First-principles data

- amorphous HfO2 with 6.7 OH per nm², reaction O-H* + Hf(MeCp)2Me(OMe) → O-Hf(MeCp)2Me* + MeOH (Hf(MeCp)2Me(OMe) = methoxo(methyl)bis(methylcyclopentadienyl)hafnium) at a full inhibitor layer of acetylacetone (enol) (bound by Hacac + OH* → C5H7O2* + H2O; 3.3 per nm²), less one molecule per cell,, 1.19 nm² cell: r²SCAN+rVV10 (remark: a spectator ligand has slipped on or left its metal; one patch of a glass that a learned potential made) transition-state H-O distance of the reacting pairs, shorter of the two 1.14 Å, larger reactive H-O separation at the transition state 1.29 Å, transition-state Hf-O distance of the reacting pairs, shorter of the two 2.10 Å, larger reactive Hf-O separation at the transition state 2.20 Å
- amorphous SiO2 with 4.1 OH per nm², reaction O-H* + RuO4 → O-RuO3(OH)* at a full inhibitor layer of 1,2,4-triazole (bound by triazole + OH* → C2H2N3* + H2O; 3.4 per nm²), 1.45 nm² cell: r²SCAN+rVV10 (remark: an unconfirmed saddle; one patch of a glass that a learned potential made; the slab has a lower form) transition-state H-O distance of the reacting pairs, shorter of the two 0.98 Å, larger reactive H-O separation at the transition state 2.19 Å, reacting Ru-O distance at the transition state 3.10 Å
- clean TiN(100) surface, reaction [C2HN3]H* + RuO4 → [C2HN3]ORuO2(OH)* at a full inhibitor layer of 1,2,4-triazole (bound by triazole → C2H2N3* + ½ H2; 5.6 per nm²), simulation cell cross-section 1.78 nm²: r²SCAN+rVV10 reacting H-O distance at the transition state 1.90 Å, reacting C-O distance at the transition state 1.51 Å, reacting C-H distance at the transition state 1.12 Å
- non-crystalline Si<sub>3</sub>N<sub>4</sub> with 4.3 surface NH<sub>2</sub> and 4.3 surface NH per square nanometer, reaction [C5H8O2]H* + RuO4 → [C5H8O2]ORuO2(OH)* at a full inhibitor layer of pivalic acid (bound by tBuCOOH + NH2* → C5H9O2* + NH3; 3.4 per nm²), simulation cell cross-section 1.16 nm²: r²SCAN+rVV10 (remark: an unconfirmed saddle; one patch of a glass that a learned potential made; the slab has a lower form) reacting H-O distance at the transition state 1.11 Å, reacting C-O distance at the transition state 2.26 Å, reacting C-H distance at the transition state 1.50 Å
- Cu(111) (clean surface), reaction [C4H9O3P]H* + RuO4 → [C4H9O3P]RuO3(OH)* at a full inhibitor layer of butylphosphonic acid (bound by BuPO3H2 → PC4H10O3* + ½ H2; 5.4 per nm²), less one molecule per cell,, simulation cell cross-section 1.48 nm²: r²SCAN+rVV10 (remark: its electronic state is in doubt; the reference layer relaxed to a lower form) transition-state H-O distance of the reacting pairs, shorter of the two 0.97 Å, larger reactive H-O separation at the transition state 2.37 Å, reacting Ru-O distance at the transition state 2.79 Å
- OH-covered Cu<sub>2</sub>O(100) (5.6 bridging OH per nm²), a model for native Cu oxide, reaction Ru(EtCp)2 → C14H17Ru* + H* (by C-H scission, and then H2O leaves to the gas; Ru(EtCp)2 = bis(ethylcyclopentadienyl)ruthenium) at a full inhibitor layer of acetylacetone (enol) (bound by Hacac + OH* → C5H7O2* + H2O; 2.8 per nm²), simulation cell cross-section 1.43 nm²: r²SCAN+rVV10 reacting H-O distance at the transition state 1.34 Å, reacting C-Cu distance at the transition state 1.99 Å, reacting C-H distance at the transition state 1.37 Å, reacting O-Cu distance at the transition state 2.65 Å